Simulation summary

Within r2SCAN+rVV10, C$_{3}$H$_{5}$CuIN$_{3}$S [P2$_{1}$/c, No. 14] is found to have a minimum nitrogen–hydrogen bond distance d$_{min}$ of 1.02 Å, a minimum carbon–hydrogen bond distance d$_{min}$ of 1.08 Å, a minimum carbon–nitrogen bond distance d$_{min}$ of 1.30 Å, a minimum carbon–sulfur bond distance d$_{min}$ of 1.70 Å, a minimum copper–sulfur bond distance d$_{min}$ of 2.29 Å and a minimum copper–iodine bond distance d$_{min}$ of 2.60 Å.
NaNp$_{3}$O$_{12}$Rb$_{4}$ [I4/mmm, No. 139] was studied in r2SCAN+U, where its minimum neptunium–oxygen bond distance d$_{min}$ equals 1.86 Å, its minimum sodium–oxygen bond distance d$_{min}$ equals 2.46 Å and its minimum rubidium–oxygen bond distance d$_{min}$ equals 3.06 Å.
Within r2SCAN+rVV10, C$_{22}$H$_{18}$CuN$_{10}$O$_{14}$S$_{4}$ [P-1, No. 2] is found to have a minimum carbon–hydrogen bond distance d$_{min}$ of 1.08 Å, a minimum oxygen–nitrogen bond distance d$_{min}$ of 1.22 Å, a minimum carbon–oxygen bond distance d$_{min}$ of 1.26 Å, a minimum carbon–nitrogen bond distance d$_{min}$ of 1.30 Å, a smallest carbon–carbon separation d$_{min}$ of 1.37 Å and a minimum carbon–sulfur bond distance d$_{min}$ of 1.72 Å.
Within r2SCAN+rVV10, FrS$_{2}$Y [R-3m, No. 166] is found to have a minimum yttrium–sulfur bond distance d$_{min}$ of 2.77 Å and a minimum francium–sulfur bond distance d$_{min}$ of 3.53 Å.